Calculated properties

InAlN₂ (indium aluminum nitride) (P3m1), (112̄0) slab, 8.3-Å-thick slab | DFT-PBEsol | average nearest-neighbor distance: 1.919 Å | z_max − z_min of the slab's atomic positions: 7.005 Å | shortest interatomic contact: 1.811 Å
(010)-oriented Hf₄NbC₃N₂ surface (Imm2), 6.8-Å-thick slab | DFT-r2SCAN | average nearest-neighbor distance: 2.201 Å | z_max − z_min of the slab's atomic positions: 4.636 Å | shortest interatomic contact: 2.071 Å
(0001)-oriented alpha-quartz GeO₂ surface, 9.6-Å-thick slab | DFT-PBE | average nearest-neighbor distance: 1.757 Å | z_max − z_min of the slab's atomic positions: 7.150 Å | shortest interatomic contact: 1.749 Å
FeTaO₄ (iron tantalum oxide) (P2₁/c), (001) slab, 10.2-Å-thick slab | DFT-r2SCAN (remark: not the ground state) | average nearest-neighbor distance: 1.916 Å | z_max − z_min of the slab's atomic positions: 9.273 Å | shortest interatomic contact: 1.860 Å
VCoSi (vanadium cobalt silicide) (Pnma), (010) slab, 5.3-Å-thick slab | DFT-PBE | average nearest-neighbor distance: 2.295 Å | z_max − z_min of the slab's atomic positions: 3.996 Å | shortest interatomic contact: 2.230 Å
Cd₃MgZn₂O₆ (cadmium magnesium zinc oxide) (P31m), (101̄0) slab, 5.1-Å-thick slab | DFT-r2SCAN | average nearest-neighbor distance: 1.953 Å | z_max − z_min of the slab's atomic positions: 3.587 Å | shortest interatomic contact: 1.858 Å
(001)-oriented MgSiO₃ surface (C2/m), 16.7-Å-thick slab | DFT-PBE | average nearest-neighbor distance: 1.707 Å | z_max − z_min of the slab's atomic positions: 15.52 Å | shortest interatomic contact: 1.596 Å
(112̄0)-oriented InGaNAs surface (R3m), 5.4-Å-thick slab | DFT-r2SCAN | average nearest-neighbor distance: 2.143 Å | z_max − z_min of the slab's atomic positions: 4.788 Å | shortest interatomic contact: 1.905 Å